With HSE, we obtain for Cl on O's site next to Mg on Al's site in alpha-Al2O3 [R-3c] (charge +1, spin 1/2, about C1 symmetry, nucleus: Al with 5 O at 1.77 to 2.02 Å and 1 Cl at 2.26 Å, 2.02 Å from the atom with the most spin) (remark: this charge is never the stable one; the isotropic part lacks core polarization) a smallest-magnitude principal component of A(²⁷Al) of -8.29 MHz, an intermediate-magnitude principal component of A(²⁷Al) of -10.5 MHz and a largest-magnitude principal value of the ²⁷Al hyperfine tensor of -10.9 MHz.
Calculations on Cr(Al) in AlN (charge +1, spin 1, about C3v symmetry, nucleus: Al with 4 N at 1.88 to 1.93 Å, 3.13 Å from the atom with the most spin, mean of 6 alike) with HSE (remark: the isotropic part lacks core polarization) yield a smallest-magnitude principal component of A(²⁷Al) of 6.29 MHz, an intermediate-magnitude principal component of A(²⁷Al) of 6.43 MHz and a largest-magnitude principal value of the ²⁷Al hyperfine tensor of 9.20 MHz.